Task: estimate the DFT-r2SCAN result for Cl diffusion along the coincidence interface of Cu(111) with Al-terminated wurtzite AlN(0001) (lattices matched 13:9 by surface cells, in-plane rotation 13.9°, AlN lattice strained to fit by -2.2% and -2.2%) (remark: this method missed its lab check; an idealized interface).
Answer: ΔE_seg (reference: most stable solute site in bulk Cu, negative = segregation favored) -1.87 eV

Q: What does RPBE give for sulfur diffusion along the CSL heterointerface of Cu(111) and Ta-terminated TaN(0001) in the WC structure (lattices matched 4:3 by surface cells, in-plane rotation 30°, TaN lattice strained to fit by -0.6% and -0.6%) (remark: the same calculation in r2SCAN missed its lab check; an idealized interface)?
A: The ΔE_seg (reference: most stable solute site in bulk Cu, negative = segregation favored) is -1.09 eV.

Task: estimate the DFT-PBEsol result for Ta at the Σ11 STGB (boundary plane (332), tilt axis [1-10]) in fcc Cu (solute concentration per unit boundary area: 0.83 nm⁻²) (remark: the same calculation in r2SCAN missed its lab check).
Answer: minimum segregation energy over all sites, relative to the most stable bulk Cu site (negative if bound) -0.45 eV

Q: What does RPBE give for Ti diffusion along the coincidence interface of Cu(111) with Ru(0001) (commensurate 13:12 supercell, rotated 16.1°, with Ru strained -2.7%/-2.7%) (remark: the same calculation in r2SCAN missed its lab check; an idealized interface)?
A: The ΔE_seg (reference: most stable solute site in bulk Cu, negative = segregation favored) is -0.97 eV.

Task: estimate the rev-vdW-DF2 result for S diffusion along the coincidence interface of Cu(111) with two sheets of 2H-MoS2 (lattices matched 19:12 by surface cells, in-plane rotation 6.6°, MoS2 lattice strained to fit by -0.2% and -0.2%) (remark: the same calculation in r2SCAN missed its lab check; an idealized interface).
Answer: ΔE_seg (reference: most stable solute site in bulk Cu, negative = segregation favored) -0.87 eV

Task: estimate the DFT-PBEsol result for H diffusion along the coincidence interface of Cu(111) with C-terminated 3C-SiC(-1-1-1) (lattices matched 13:9 by surface cells, in-plane rotation 13.9°, SiC lattice strained to fit by -1.4% and -1.4%) (remark: the same calculation in r2SCAN missed its lab check; an idealized interface).
Answer: ΔE_seg (reference: most stable solute site in bulk Cu, negative = segregation favored) -0.20 eV